{"compound": "monoclinic zirconium dioxide", "system": "Ge–Si complex (Ge_Zr–Si_Zr), charge +1, spin 1/2, about C1 symmetry, nucleus: Zr with 7 O at 2.04 to 2.27 Å, 2.25 Å from the atom with the most spin", "method": "PBEsol on HSE06 geometries", "remark": "the isotropic part lacks core polarization", "b(⁹¹Zr) (axial hf coupling, A∥ = a + 2b) [MHz]": 0.22}
{"compound": "HZO (HfZrO4)", "space_group": "Pc", "system": "Sc–Sr complex (Sc_Hf–Sr_Hf), polar orthorhombic phase, Hf and Zr in alternate (001) planes, charge 0, spin 1/2, about C1 symmetry, nucleus: Zr with 7 O at 2.02 to 2.32 Å, 2.12 Å from the atom with the most spin", "method": "r²SCAN on HSE06 geometries", "remark": "a lower, rearranged state exists; the isotropic part lacks core polarization; in a test radical the isotropic part was over 25% off the all-electron value", "b(⁹¹Zr) (axial hf coupling, A∥ = a + 2b) [MHz]": 0.82}